First-principles data

SnTiSe4 [I-4] / r²SCAN / mass per unit volume: 4.394 g cm⁻³ / nearest-neighbor distance averaged over all atoms: 2.427 Å / lattice parameter a: 5.860 Å / lattice parameter c: 10.62 Å / mean distance d_avg of the 4 nearest atoms from the Ti site: 2.402 Å
Ca2GaPb [Amm2] / GGA-PBEsol / mass per unit volume: 5.238 g cm⁻³ / nearest-neighbor distance averaged over all atoms: 3.011 Å / lattice parameter a: 4.385 Å / cell length b: 4.553 Å / lattice parameter c: 11.34 Å / mean distance d_avg of the 2 nearest atoms from the Pb site: 2.829 Å
GeTaCSn [P3m1, No. 156] / rev-vdW-DF2 / mass per unit volume: 8.180 g cm⁻³ / nearest-neighbor distance averaged over all atoms: 2.310 Å / lattice parameter a: 3.280 Å / lattice parameter c: 8.371 Å / mean distance d_avg of the 3 nearest atoms from the Ta site: 2.046 Å
ZrSi₃C₂Ge₂ [R3m, No. 160] / rev-vdW-DF2 / mass per unit volume: 4.714 g cm⁻³ / nearest-neighbor distance averaged over all atoms: 2.163 Å / lattice parameter a: 3.085 Å / lattice parameter c: 44.21 Å / mean first-shell distance at the Zr site: 2.222 Å
Zn2LaSbO6 [R-3] / GGA-PBEsol / mass per unit volume: 6.004 g cm⁻³ / nearest-neighbor distance averaged over all atoms: 2.035 Å / lattice parameter a: 5.310 Å / lattice parameter c: 16.56 Å / mean distance d_avg of the 9 nearest atoms from the Zn site: 2.483 Å
TiHf₂NbS₈ [Cmm2, No. 35] / r²SCAN / mass per unit volume: 4.901 g cm⁻³ / nearest-neighbor distance averaged over all atoms: 2.418 Å / lattice parameter a: 8.454 Å / cell length b: 8.524 Å / lattice parameter c: 7.092 Å / mean distance d_avg of the 3 nearest atoms from the S site: 2.485 Å
V₂Se₅ [Pmmn, No. 59] / GGA-PBEsol / mass per unit volume: 4.753 g cm⁻³ / nearest-neighbor distance averaged over all atoms: 2.365 Å / lattice parameter a: 4.824 Å / cell length b: 15.26 Å / lattice parameter c: 4.717 Å / shortest V nearest-neighbor distance: 2.303 Å
CsCd₁₃ [Fm3̄c, No. 226] / GGA-PBEsol / mass per unit volume: 8.087 g cm⁻³ / nearest-neighbor distance averaged over all atoms: 2.956 Å / lattice parameter a: 13.78 Å / mean distance d_avg of the 24 nearest atoms from the Cs site: 3.998 Å [experimental value: a = 13.89 Å (D2_3)]
In3GaBr3 [Pm-3m] / GGA-PBE / mass per unit volume: 4.942 g cm⁻³ / nearest-neighbor distance averaged over all atoms: 3.017 Å / lattice parameter a: 6.034 Å / mean distance d_avg of the 6 nearest atoms from the In site: 3.017 Å
Cd2SeTe [R3m] / GGA-PBEsol / mass per unit volume: 5.747 g cm⁻³ / nearest-neighbor distance averaged over all atoms: 2.681 Å / lattice parameter a: 4.451 Å / mean distance d_avg of the 4 nearest atoms from the Cd site: 2.727 Å
NbSi₂C₃ [P3m1, No. 156] / GGA-PBEsol / mass per unit volume: 4.431 g cm⁻³ / nearest-neighbor distance averaged over all atoms: 1.929 Å / lattice parameter a: 3.155 Å / lattice parameter c: 16.09 Å / mean distance d_avg of the 4 nearest atoms from the Nb site: 2.066 Å
LaTaO₄ [Cmmm, No. 65] / r²SCAN / mass per unit volume: 7.181 g cm⁻³ / nearest-neighbor distance averaged over all atoms: 2.053 Å / lattice parameter a: 7.257 Å / cell length b: 7.452 Å / lattice parameter c: 3.283 Å / mean distance d_avg of the 6 nearest atoms from the La site: 2.390 Å
Lu₃ZrSe₄ [Pm3̄m, No. 221] / r²SCAN / mass per unit volume: 8.922 g cm⁻³ / nearest-neighbor distance averaged over all atoms: 2.788 Å / lattice parameter a: 5.577 Å / mean distance d_avg of the 6 nearest atoms from the Se site: 2.788 Å
AuCdGa₄ [Pmn2₁, No. 31] / GGA-PBEsol / mass per unit volume: 8.484 g cm⁻³ / nearest-neighbor distance averaged over all atoms: 2.634 Å / lattice parameter a: 3.987 Å / cell length b: 7.656 Å / lattice parameter c: 7.544 Å / mean distance d_avg of the 9 nearest atoms from the Cd site: 2.950 Å
MgZnO₂ [R3̄m, No. 166] / DFT-LDA / mass per unit volume: 5.480 g cm⁻³ / nearest-neighbor distance averaged over all atoms: 2.087 Å / lattice parameter a: 2.974 Å / lattice parameter c: 14.45 Å / shortest Zn nearest-neighbor distance: 2.116 Å
YScO₃ [P3m1, No. 156] / PBE+D3(BJ) / mass per unit volume: 4.913 g cm⁻³ / nearest-neighbor distance averaged over all atoms: 2.163 Å / lattice parameter a: 3.525 Å / lattice parameter c: 5.711 Å / mean distance d_avg of the 4 nearest atoms from the Y site: 2.244 Å [experimental value: YScO3 (perovskite, Pnma): density 4.931 g/cm³ (from unit-cell volume)]
zinc-blende ZnS [F-43m] / GGA-PBE / mass per unit volume: 4.010 g cm⁻³ / nearest-neighbor distance averaged over all atoms: 2.358 Å / lattice parameter a: 5.445 Å / mean distance d_avg of the 4 nearest atoms from the S site: 2.358 Å [experimental value: density 4.1 g/cm³ (zinc blende, average for mineral), a = 5.42 Å (zinc blende, 300 K)]
CrMoO₆ [P4/mmm, No. 123] / GGA-PBE / mass per unit volume: 3.923 g cm⁻³ / nearest-neighbor distance averaged over all atoms: 1.834 Å / lattice parameter a: 5.252 Å / lattice parameter c: 3.744 Å / mean distance d_avg of the 6 nearest atoms from the Cr site: 1.831 Å
Li₅MoNAs₂ [P4/mmm, No. 123] / GGA-PBEsol / mass per unit volume: 4.123 g cm⁻³ / nearest-neighbor distance averaged over all atoms: 2.202 Å / lattice parameter a: 5.473 Å / lattice parameter c: 3.959 Å / mean distance d_avg of the 2 nearest atoms from the Mo site: 1.980 Å
Mo [P6/mmm] / GGA-PBEsol / mass per unit volume: 10.18 g cm⁻³ / nearest-neighbor distance averaged over all atoms: 2.533 Å / lattice parameter a: 4.627 Å / lattice parameter c: 2.533 Å / mean first-shell distance at the Mo site: 2.838 Å [experimental value: Mo (bc cubic, Im-3m): density 10.2 g/cm³ (293 K)]
Li₂In₂SSe₃ [C2, No. 5] / DFT-LDA / mass per unit volume: 4.439 g cm⁻³ / nearest-neighbor distance averaged over all atoms: 2.436 Å / lattice parameter a: 12.78 Å / cell length b: 5.831 Å / lattice parameter c: 5.741 Å / interaxial angle β in the conventional cell: 116.3 °
B2NP [P-3m1] / r2SCAN+rVV10 / mass per unit volume: 3.571 g cm⁻³ / nearest-neighbor distance averaged over all atoms: 1.924 Å / lattice parameter a: 2.631 Å / lattice parameter c: 5.167 Å / mean distance d_avg of the 3 nearest atoms from the B site: 1.844 Å
AlVO4 [Cmmm] / r²SCAN / mass per unit volume: 4.250 g cm⁻³ / nearest-neighbor distance averaged over all atoms: 1.862 Å / lattice parameter a: 6.160 Å / cell length b: 6.407 Å / lattice parameter c: 2.810 Å / mean distance d_avg of the 6 nearest atoms from the Al site: 1.899 Å
Al₄AsSb₃ [Cmmm, No. 65] / r²SCAN / mass per unit volume: 5.443 g cm⁻³ / nearest-neighbor distance averaged over all atoms: 2.883 Å / lattice parameter a: 6.957 Å / cell length b: 13.92 Å / lattice parameter c: 3.454 Å / mean distance d_avg of the 13 nearest atoms from the Al site: 3.157 Å